Co2Ge2Th in I4/mmm; r²SCAN; site moments (Th): -0.05 μB; site moments (Co): 0.99 μB
LaYAl2 in Amm2; r²SCAN; site moments (La): 0.05 μB; site moments (Y): 0.06 μB
Ni4Pt3Ti in I4/mmm; r²SCAN; site moments (Ti): -0.14 μB; site moments (Ni): 0.22 μB
FeSe8Ta4 in P63/mmc; r²SCAN; site moments (Fe): 3.23 μB
EuOF (europium oxyfluoride) in P4/nmm; r²SCAN; site moments (Eu): 5.96 μB; site moments (O): -0.13 μB
Cs2Li2PuS4 in C2/m; r²SCAN+rVV10; site moments (Pu): 4.04 μB
K3CdF6 in P-1; r²SCAN; site moments (Cd): 0.22 μB
IrO16Rh3Sr8 in I-4; r²SCAN; site moments (Ir): 0.72 μB